Calculated properties

r2SCAN predicts that the Zr$_4$BN$_2$ (023) surface (No. 63) has a non-dissociative H$_2$O adsorption energy with the r2SCAN functional of -1.31 eV. r2SCAN predicts that the Zn$_7$Nb$_6$ (20-25) surface (No. 166) has a vacuum work function of 4.16 eV. r2SCAN predicts that TaSi$_{15}$B$_8$P$_8$ (No. 5) (remark: the magnetic order is undecided) has a largest local moment of 0.29 μB and a saturation magnetisation μ_0M_s of 0.02 T. G0W0 from r²SCAN (with r²SCAN's spin-orbit coupling added) predicts that BeZnGe$_2$N$_4$ (No. 7) has a computed minimum direct band gap (G0W0+SOC) of 4.31 eV and a lowest direct bandgap relative to the fundamental bandgap (one-shot GW with spin-orbit interaction) of 0.00 eV. r2SCAN predicts that Ru$_3$Ta (No. 187) has a shear modulus μ of 60 GPa and an E-modulus of 169 GPa. r²SCAN, against HSE06's band edges predicts that a Ni substitutional on Cu (Ni$_\text{Cu}$) in ZnCu$_2$GeTeS$_3$ (No. 8) has a donor depth below E$_c$ of 0.78 eV, a trap depth of the deepest defect level, relative to the nearest band edge of 0.36 eV, a classical capture barrier of 0.70 eV and an acceptor-related emission peak energy of 0.63 eV. r2SCAN gives CdAlSbSe (I212121) a formation enthalpy of -0.51 eV per atom. a hydrogen-like model (on r²SCAN+rVV10's band mass) gives an Al interstitial defect (Al$_\text{i}$) in lead sulfide (No. 63) (remark: a hydrogen-like estimate) a donor depth below E$_c$ of 0.00 eV and a trap depth of the deepest defect level, relative to the nearest band edge of 0.01 eV. r2SCAN predicts that a neutral Y vacancy in Y5Co5Ga (Cmcm) has a ΔM$_{tot}$ per vacancy of 0.01 μB. learned potential, on a structure that it relaxed and DFT didn't predicts that the Cu$_4$Hf$_3$Ge$_2$ (0001) surface (No. 189) has a CO adsorption energy E$_{ads}$ by machine-learned force field (MLFF-optimised geometry, not re-optimised with DFT) of -2.78 eV. r²SCAN+rVV10 predicts that the (110) surface of Mg2ZnSeS2 (Cmc21) has an E$_{vac}$ − E$_{VBM}$ of 6.67 eV. r2SCAN gives the (001) surface of K2LiNbO4 (P21/c) a non-dissociative H$_2$ adsorption energy with the r2SCAN functional of -0.08 eV. r2SCAN gives thorium hexaboride (No. 221) a shear modulus μ of 127 GPa and an E-modulus of 315 GPa. RPBE gives the CoSrGe$_3$ (100) surface (No. 107) a *CO adsorption energy ΔE from RPBE of -1.72 eV. HSE06 predicts that RaGe7N10 (Pc) has a computed minimum direct energy gap of 3.82 eV. HSE06 predicts that gallium arsenate (No. 20) has a computed minimum direct energy gap of 5.41 eV. HSE06 with spin-orbit coupling where it matters, over all directions predicts that CrBa$_3$O$_6$ (No. 36) (carriers: electrons) has a m$_e$* of 14.54 m_0. r2SCAN predicts that Ca$_2$LiGe$_2$ (No. 12) has a net magnetization of 0.00 μB per atom. r2SCAN predicts that the Ga$_2$InNi$_3$ (10-10) surface (No. 191) (no spin) has a surface energy per unit area of 1.52 J/m^2. r²SCAN+U gives the Fe$_4$Mn$_2$BaO$_{11}$ (0001) surface (No. 194) a vacuum work function of 4.90 eV. HSE06 predicts that CdCu$_2$GeTeS$_3$ (No. 8) has a computed minimum direct energy gap of 1.26 eV, a computed energy gap including spin-orbit interaction of 1.23 eV, a theoretical density of 5.04 g/cc and an energy relative to the most stable decomposition products of 32 meV atom⁻¹. r²SCAN+rVV10 predicts that AgCdGaTe3 (C2221) has a cell volume per atom of 31.6 Å³/atom. r2SCAN gives Co$_2$BiO$_6$ (No. 136) a formation enthalpy of -0.99 eV per atom. the study of a defect (r²SCAN+rVV10, against HSE06's band edges) gives a H interstitial defect (H$_\text{i}$) in wurtzite indium phosphide a defect formation energy at mid-gap under the most favorable growth conditions of 1.72 eV.